Simulation summary

compound	symmetry	method	closest Cr–S contact distance [Å]	closest Y–S contact distance [Å]	closest Na–S contact distance [Å]
sodium yttrium chromium sulfide (Na3YCr2S6)	C2/m, monoclinic	r²SCAN	2.47	2.70	2.73